First-principles data

optB88-vdW//rev-vdW-DF2 run on AlH(N(CH3)3) adsorbed at the Al/Ni-terminated (110) face of NiAl (remark: the same calculation in rev-vdW-DF2 missed its lab check) finished: formation energy referenced to solid Al and gas-phase CH4, NH3 and H2 = 0.99 eV
optB88-vdW//rev-vdW-DF2 run on acetylacetonate (acac) adlayer on Al/Sc-terminated Al3Sc(111), 2.03 nm² cell, acac: acetylacetonate (remark: not checked against measurements) finished: adlayer energy of formation normalized per adsorbate, 3.9 adsorbates per nm², reference gases CH4, H2O and H2 = 3.26 eV
HSE06 on r2SCAN geometries run on amorphous Ga2O3, O atom (bonded to 3 Ga at 1.87 to 1.94 Å), defect-free, quenched sample 2 (remark: such values missed their lab check; a learned potential made the glass) finished: electric quadrupole coupling constant C_Q of the O-17 nucleus = 6.16 MHz
r2SCAN+rVV10//rev-vdW-DF2 run on decomposition of adsorbed SiBr2I2 to adsorbed SiBrI2 and adsorbed Br on silicon-terminated TiSi(210) (indexed with b < c < a) (remark: the same calculation in rev-vdW-DF2 missed its lab check; an adsorbate has partly split; an earlier saddle may be higher; it probably has a faster way to split; the saddle is mainly another motion than the bond's breaking) finished: Ea from the adsorbed reactant = 0.15 eV
ωB97X-D3(BJ) run on gaseous Mo(C4H6)(CO)4⁺, doublet, cation of: (butadiene)tetracarbonylmolybdenum finished: shortest Mo–C bond length (central atom to ligand) = 2.082 Å, maximum Mo–C distance (central atom to ligand) = 2.364 Å, smallest carbon–molybdenum–carbon angle = 84 deg, widest C–Mo–C angle = 168 deg, smallest C-Mo-C4H6 angle = 96 degrees, largest C-Mo-C4H6 angle = 127 degrees
scalar-relativistic r2SCAN run on sodium–scandium neutral-atom pair in isolation, lowest electronic state found finished: energy of the next electron configuration found above the lowest at 2.6 Å separation = 0.10 eV, energy of the next electron configuration found above the lowest at 2.8 Å separation = 0.03 eV
HSE06 on r2SCAN geometries run on amorphous InGaZnO_x (In/Ga/Zn molar ratio 1/1/2), O atom (bonded to 1 Ga and 2 Zn; 3.43 Å from the defect) at an O vacancy (charge 0; the missing O was bonded to 2 In and 2 Zn; nearest metals Zn at 1.7 Å, In at 1.8 Å, In at 2.5 Å, Zn at 2.6 Å and Zn at 3.5 Å) (remark: such values missed their lab check; a learned potential made the glass) finished: electric quadrupole coupling constant C_Q of the O-17 nucleus = 5.16 MHz
PBE0-D3(BJ)//ωB97X-D3(BJ) run on gas-phase dissociative electron attachment e⁻ + InBr3(NHMe2) → InBr3⁻ + HNMe2 (remark: not checked against measurements) finished: 0 K thermochemical threshold energy = -1.05 eV